When Ti5Ga3O (P63/mcm, No. 193) is calculated with r²SCAN, the formation energy is -1.07 eV/atom.
When YZrNi2P2 (P63/mmc, No. 194) is calculated with r2SCAN with the coupling to phonons, the Sommerfeld coefficient γ in r2SCAN, with any correction for spin-orbit coupling is 4.93 mJ/(mol K²).
We ran HSE06 on wurtz-stannite Cu2MgSiSe4 (temperature: 300) and found that its lattice thermal conductivity in its best direction at 300 K by the Boltzmann equation in HSE06 is 3.57 W/(m K), its mean lattice thermal conductivity with one isotope of each element at 300 K by the Boltzmann equation in HSE06 is 3.34 W/(m K), its share of the heat-carrying phonons' scattering that is by four-phonon collisions at 300 K by the Boltzmann equation in HSE06 is 14.9 %, its free path beyond which half of the heat is carried at 300 K by the Boltzmann equation in HSE06 is 124.1 nm, its lattice thermal conductivity along a at 300 K by the Boltzmann equation in HSE06 is 3.57 W/(m K) and its lattice thermal conductivity along b at 300 K by the Boltzmann equation in HSE06 is 2.80 W/(m K).
We ran r²SCAN on the (111) Th2Pd surface (I4/mcm, No. 140) and found that its surface energy is 1.32 J/m2.